At the r²SCAN level, Y₃Sc₃RhPbSi [No. 174] shows an E_form of -0.7 eV per atom.